First-principles data

We ran PET-MAD-S 1.6+D3(BJ) (machine-learned potential) on AlB7P8 (Imm2) (remark: doubtful: it relaxed to a cell whose proportions differ from the given one's by over 8%) and found that its formation energy is 0.11 eV/atom. When Ti2Ni (Fd-3m) (at 4.5 GPa) is calculated with PBE (remark: doubtful: the average over energy may be far from the value at the Fermi level itself, and can even change the other way), the density of states within about 0.4 eV of the Fermi level is 1.434 states/eV per atom. When SSeTi (P3m1) is calculated with PBE+D3(BJ), the elastic constant C13 is 14.96 GPa, the elastic constant C33 is 53.03 GPa and the elastic constant C44 is 20.14 GPa. We ran PBE+U on Ca₂O₁₀Sr₂V₃ (I4/mmm) and found that its largest spin moment on one atom is 0.980 μB. When cubic perovskite BaO₃Zr (+1.5% shear deformation between [001] and [110]) is calculated with rigid-ion Morse (force field), the energy relative to the unstrained cell is 0.859 meV/atom and the shear stress is 1.242 GPa. We ran r2SCAN+rVV10 on CMo₂Si (R-3m) and found that its volume is 12.8 Å³/atom. We ran r2SCAN on Ag₃Bi₂In₃ (Pm) (pressure: 3 GPa) and found that its lattice constant a is 5.678 Å, its lattice constant b is 4.576 Å, its lattice constant c is 7.283 Å, its density is 9.627 g/cm³, its mean distance to the nearest neighbour is 2.873 Å and its shortest distance from Ag to its first shell of neighbours is 2.801 Å. When ordered In₀.₂₅Ga₀.₇₅Te (P3m1) is calculated with SevenNet-l3i5+D3(BJ) (machine-learned potential), the elastic constant C44 is 7.62 GPa and the Poisson's ratio (Hill average) is 0.322.